Computed values

DFT-HSE06 predicts that WPt2Co in Cmmm has a net magnetic moment μ of 0.60 μ_B/atom. DFT-HSE06 gives HfTi2GaB in P4/mmm a cell volume per atom of 16.2 Å3/atom.